First-principles data

## GaAgO2 (space group No. 123)
PBE+D3(BJ) results
volumetric mass density: 6.748 g/cm^3
mean distance to the closest neighbouring atom: 2.076 Å
cell length a: 3.799 Å
unit-cell parameter c: 3.575 Å
average of the 4 shortest interatomic distances from the Ag site: 2.608 Å

## YCu2InO4 (space group P-3m1)
MACE-MPA-0 (machine-learned potential) results
cell volume per atom: 15.3 Å3/atom

## HfGeSiO6 (space group No. 3)
DFT-PBE results
cell volume per atom: 18.4 Å3/atom

## ordered Hg0.5Zn0.5S (space group No. 156), uniaxially strained by -3% along [11-20]
DFT-PBEsol results
calculated lowest direct bandgap: 0.294 eV